Simulation summary

Q: What does r2SCAN+U+rVV10 give for CdCl2-type CoCl2 (R-3m)?
A: The band gap pressure coefficient is -28.6 meV/GPa, the calculated band-gap deformation potential dE_g/d ln V is 0.67 eV, the calculated rate of change of the minimum vertical gap with the natural logarithm of volume is 0.85 eV, the d ln μ/d ln V of the magnetic moment μ is 0.02 and the incompressibility K is 23.3 GPa.
In experiments on it, the bulk modulus is 22.9 GPa.

Q: What does r2SCAN+rVV10 shifted to the HSE06 gap give for C7H16NPSi (P2_1/m)?
A: The lowest photon energy with direct absorption coefficient α_dir ≥ 1 μm⁻¹ is 4.67 eV, the calculated onset energy in excess of the band gap Eg is 0.90 eV, the lowest photon energy with direct absorption coefficient α_dir ≥ 10 μm⁻¹ is 4.73 eV, the direct contribution to the absorption coefficient at 589 nm is 0.00 per μm and the maximum theoretical PV efficiency for a 0.5-micrometer-thick absorber (direct absorption only) is 0.1 %.